Simulation summary

intermetallic LiPdAl₂ [Fm3̄m, No. 225], r2SCAN lattice parameters and atomic positions
functional: r2SCAN + SOC
average Fermi velocity: 11.5 ×10⁵ m/s

platinum(II,IV) oxide [Pm3̄n, No. 223], r2SCAN lattice parameters and atomic positions
functional: PBEsol
average Fermi velocity: 3.42 ×10⁵ m/s

Y5Ge4 [Cmce], r2SCAN structure, axes b < c < a
functional: LAK
average Fermi velocity: 3.69 ×10⁵ m/s

intermetallic Mg₃In [P6₃/mmc, No. 194], r2SCAN lattice parameters and atomic positions
functional: r2SCAN + SOC
average Fermi velocity: 10.2 ×10⁵ m/s

full-Heusler SnTiNi₂, r2SCAN lattice parameters and atomic positions
functional: r2SCAN + SOC
remark: the lattice has imaginary phonons at 295 K in one or more functionals
average Fermi velocity: 3.71 ×10⁵ m/s

Au2Be [I4/mmm], r2SCAN structure
functional: HSE06
average Fermi velocity: 14.7 ×10⁵ m/s

niobium selenide (Nb₅Se₄) [I4/m, No. 87], r2SCAN lattice parameters and atomic positions
functional: PBEsol
average Fermi velocity: 3.77 ×10⁵ m/s

Zr5Sb3Se [P63/mcm], r2SCAN structure
functional: LAK
average Fermi velocity: 3.82 ×10⁵ m/s

intermetallic LaRhZn [Pnma, No. 62], relaxed using the r2SCAN functional, b the shortest axis and c the longest
functional: r2SCAN
average Fermi velocity: 3.79 ×10⁵ m/s

intermetallic Lu₄PdGa₁₂ [Im3̄m, No. 229], r2SCAN lattice parameters and atomic positions
functional: r2SCAN
average Fermi velocity: 7.37 ×10⁵ m/s

intermetallic Lu₃Pd₂Ga₉ [Immm, No. 71], r2SCAN-relaxed structure, a < b < c
functional: PBEsol
average Fermi velocity: 5.99 ×10⁵ m/s

zirconium copper phosphide (ZrCu₂P₂) [P3̄m1, No. 164], r2SCAN lattice parameters and atomic positions
functional: LAK
average Fermi velocity: 6.26 ×10⁵ m/s

ScOsGe [P-62m], r2SCAN structure
functional: r2SCAN + SOC
average Fermi velocity: 4.70 ×10⁵ m/s

dhcp lanthanum [P6₃/mmc, No. 194], r2SCAN lattice parameters and atomic positions
functional: r2SCAN
remark: the structure isn't fully relaxed; the lattice has imaginary phonons at 295 K in one or more functionals
average Fermi velocity: 3.94 ×10⁵ m/s

lanthanum niobium nitride (La₃Nb₂N₆) [I4/mmm, No. 139], r2SCAN lattice parameters and atomic positions
functional: r2SCAN + SOC
average Fermi velocity: 5.84 ×10⁵ m/s

KNi2In9 [P6/mmm], r2SCAN structure
functional: r2SCAN
average Fermi velocity: 7.28 ×10⁵ m/s